First-principles data

RhBiSe (P2_13, #198), at a pressure of 3 GPa; TASK; directional harmonic mean hole mass ⟨1/mh*⟩⁻¹: 0.320 m0
Al3Cu4 (I4/mmm), -0.5% uniaxial strain along [001]; AM05; electronic density of states near the Fermi level (within about 0.2 eV): 0.193 states/eV per atom
ordered Ba0.2Ca0.8Te0.6Se0.4 (Cm, #8), +1.2% (010) biaxial strain; HSE06; a: 15.10 Å; lattice parameter b: 4.435 Å; unit-cell parameter c: 11.15 Å; density: 4.280 g/cm^3; average nearest-neighbor distance: 3.098 Å; min. Se–1NN distance: 2.994 Å
Mo5Pd (Cmmm, #65), at the lattice parameters of Nb5Pd; PBEsol; calculated band gap: 0.0 eV